DFT results

Si2H6* → 2 SiH3* reaction on the silicon-terminated (111) surface of the C54 polymorph of TiSi2 carrying 1.7 C6H6 nm⁻², A = 1.82 nm² by rev-vdW-DF2 (remark: the saddle is mainly another motion than the bond's breaking; further bonds break past the saddle) → breaking Si–Si bond length in the transition state 2.81 Å, magnitude of the TS imaginary frequency with the slab atoms held fixed 587 1/cm, net Bader charge on the adsorbate in the activated complex -0.62 e, ΔE_ZPE‡ for the forward reaction -0.04 eV
reaction Si2Cl6* → 2 SiCl3* on Co/Si-terminated CoSi(100) precovered with 13.7 Si per nm², A = 1.17 nm² by rev-vdW-DF2 (remark: the barrier may be too low, as DFT didn't follow the whole path; DFT didn't follow the whole path) → breaking Si–Si bond length in the transition state 2.57 Å, magnitude of the TS imaginary frequency with the slab atoms held fixed 24 1/cm, net Bader charge on the adsorbate in the activated complex -0.66 e, ΔE_ZPE‡ for the forward reaction -0.04 eV